[r²SCAN] rhombohedral Ti5K2N7 (space group R-3m): net spin moment = 0.00 μB per atom
[r²SCAN] rhombohedral Ga4Co (space group R-3m): net spin moment = 0.00 μB per atom